First-principles data

With LAK, we obtain for Mn2O6SnTi (space group R3, #146) (remark: doubtful: it includes the strain energy of another functional's geometry) an E_f of -2.41 eV atom⁻¹. With rSCAN, we obtain for Al3AsS3 (space group R3m) (remark: doubtful: it includes the strain energy of another functional's geometry) an E_f of -0.09 eV atom⁻¹. With optB86b-vdW, we obtain for Ba2O6PSb (space group Fm-3m, #225) (remark: doubtful: it includes the strain energy of another functional's geometry) an E_f of -2.33 eV atom⁻¹. Calculations on a two-dimensional structure of CoPS4 with PBEsol yield an E_f of -0.35 eV atom⁻¹. With PBEsol, we obtain for silicon carbide (space group P3m1, #156) an E_f of 0.26 eV atom⁻¹. In experiments on SiC (cubic, beta, F-43m), the formation enthalpy is -0.338 eV/atom (298.15 K). Calculations on CoFeNi2 (space group Pmm2, #25) with SevenNet-0 (machine-learned potential) yield an E_f of -0.02 eV atom⁻¹. With PBE+U, we obtain for spinel MnO4Rh2 an E_f of -1.41 eV atom⁻¹. With vdW-DF2, we obtain for NbMo3Se8 (space group Pmm2) (remark: doubtful: it includes the strain energy of another functional's geometry) an E_f of -0.48 eV atom⁻¹. Calculations on SSe2Sn6Te3 (space group C2/m, #12) with PET-OMat-S (machine-learned potential) yield an E_f of -0.36 eV atom⁻¹. Calculations on CrN2Ta (space group P3m1, #156) with PBE yield an E_f of -0.60 eV atom⁻¹. Calculations on IrPdNi2Si4 (space group Pm) with PBEsol yield an E_f of -0.63 eV atom⁻¹. With SevenNet-l3i5 (machine-learned potential), we obtain for Al2C3Ta5 (space group R-3m, #166) an E_f of -0.59 eV atom⁻¹. With revPBE, we obtain for C5Ti8 (space group R-3m, #166) an E_f of -0.78 eV atom⁻¹. Calculations on AuAlSSe (space group R3m) with PBE+D3(BJ) yield an E_f of -0.42 eV atom⁻¹. With PBE, we obtain for Fe4Si4Zn13 (space group F-43m, #216) an E_f of -0.09 eV atom⁻¹. Calculations on CHfN4Zr4 (space group R3m, #160) with MACE-MPA-0 (machine-learned potential) yield an E_f of -1.62 eV atom⁻¹. With optB88-vdW, we obtain for C8SiSn7 (space group P3m1, #156) an E_f of 1.10 eV atom⁻¹. Calculations on AuCuIn4 (space group I422) with r2SCAN (remark: doubtful: it includes the strain energy of another functional's geometry) yield an E_f of -0.11 eV atom⁻¹. With RPBE, we obtain for HfPtSe2Te2 (space group P2/m, #10) (remark: doubtful: it includes the strain energy of another functional's geometry) an E_f of -0.54 eV atom⁻¹. With LDA, we obtain for Ga2Al2N3As (space group Pm) (remark: doubtful: it includes the strain energy of another functional's geometry) an E_f of -0.88 eV atom⁻¹. Calculations on HfZr2TaSi4 (space group Pmm2) with PBE (remark: doubtful: it includes the strain energy of another functional's geometry) yield an E_f of -0.44 eV atom⁻¹. With PBEsol, we obtain for Ga2IrPtSc4 (space group R-3m, #166) an E_f of -0.86 eV atom⁻¹. Calculations on TaN (space group P-62m) with vdW-DF-cx yield an E_f of -1.62 eV atom⁻¹. Measurements on TaN (hexagonal) find a formation enthalpy of -251 kJ/mol (298 K). Calculations on MnNiP (space group P-62m, #189) with MACE-MPA-0 (machine-learned potential) yield an E_f of -0.58 eV atom⁻¹.